First-principles data

At the LDA level, ordered MnAl₁.₅Ga₁.₅ (space group #21) (ε_biax = +2.4% in the (001) plane) shows a DOS near EF (about ±0.2 eV) of 0.452 states/eV per atom, a spin polarisation of the electronic states near the Fermi level of 29.52 % and a highest spin magnetic moment among all atomic sites of 1.864 μB.
At the SOGGA11 level, PdNi3Au3In3 (space group P3m1) (-0.8% biaxial strain in the (0001) plane) shows a DOS near EF (about ±0.2 eV) of 0.563 states/eV per atom, a strain energy of 1.832 meV atom⁻¹ and an average in-plane stress (tensile positive) of -1.633 GPa.
At the r2SCAN level, ordered Hf₁.₅Zr₀.₅BiAs (space group #156) shows a DOS near EF (about ±0.2 eV) of 0.252 states/eV per atom, a modulus of rigidity (Hill average) of 59.06 GPa, a Young's modulus (Voigt–Reuss–Hill average) of 150.5 GPa, a single-crystal elastic constant C11 of 160.0 GPa, a single-crystal elastic constant C12 of 77.54 GPa and a single-crystal elastic constant C13 of 87.65 GPa.
According to r2SCAN, TaNi₆Ga (space group #123) has a DOS near EF (about ±0.2 eV) of 0.226 states/eV per atom.